DFT results

Formula  Space group  System  Method  Remark  Result
orthorhombic beryllium silicon nitride  -  Co substitutional on Be, 1 out of 8  vdW-DF2  -  net spin magnetisation per cell 3.001 Bohr magnetons; largest atomic spin magnetic moment 2.304 Bohr magnetons
Y2CoNiO6  R-3  Mg substituting for Ni, 1 in 4  AK13  -  net spin magnetisation per cell 10 Bohr magnetons; largest atomic spin magnetic moment 1.491 Bohr magnetons
InGaSeTe  P3m1  sheet, 1 layer  r²SCAN+D3(BJ)  doubtful  EA 4.63 eV
InGa5P6  P-4m2, No. 115  -  WC  -  calculated largest spacing between adjacent energy levels near the Fermi level 1.442 eV; calculated HOMO-LUMO gap 1.442 eV
Pb4Cd2Se5Te  P-3m1  (10-10) surface, 7.4 Å film  PBEsol  -  ionization potential (IP) 4.80 eV
LaLuSc2Se6  P3m1, No. 156  neutral missing Sc atom (site 2 of 2), 30-atom host supercell, chemical potentials taken from the elemental phases  r2SCAN  doubtful: it includes the strain energy of another functional's geometry  formation energy 6.34 eV
Ti5Ge3  P63/mcm, No. 193  Au substitutional on Ti (15-fold site), 1 out of 20  HSE03  -  electronic density of states near the Fermi level (within about 0.4 eV) 0.495 states/eV per atom
Sn12GeSiO16  P3m1, No. 156  neutral interstitial Li atom, calculated in a cell of 30 atoms  r2SCAN  -  calculated largest spacing between adjacent energy levels near the Fermi level 1.900 eV; calculated HOMO-LUMO gap 0.000 eV
TiTa2W3  P4/mmm  Hf substituting for Ta, 1 in 8  MS-PBEl  -  electronic density of states near the Fermi level (within about 0.4 eV) 1.102 states/eV per atom
SrPb3Te4  Cmmm, No. 65  neutral missing Te atom (next to 5 Pb and 1 Sr), calculated in a cell of 32 atoms  r2SCAN  -  mean outward NN displacement Δr around the defect -0.115 Å; largest atomic shift in the host crystal 0.565 Å
ordered Sn0.2Ge0.8Te  Cm, No. 8  (010) slab, 4.2 Å thick  PBEsol  -  surface formation energy 0.29 J/m²
ZrFe10Si2  C2/m, No. 12  Sn substitutional on Si, 1 out of 4  SOGGA  -  electronic density of states near the Fermi level (within about 0.4 eV) 0.933 states/eV per atom; near-E_F spin polarization -12.61 %; net spin magnetisation per cell 38.37 Bohr magnetons; largest atomic spin magnetic moment 2.268 Bohr magnetons